Calculated properties

| Formula | Space group | Case | Method | Remark | Solution energy of Ga under Nb-rich conditions, relative to bulk Ga [eV] | Solution energy of Ga under N-rich conditions, relative to bulk Ga [eV] |
|---|---|---|---|---|---|---|
| trigonal niobium nitride (Nb2N) | P-31m, no. 162 | point defect Ga_Nb, rich limits from the elemental reference phases or the onset of spontaneous vacancy formation, neglecting secondary compound phases | r²SCAN | not checked against measurements | 2.30 | 0.72 |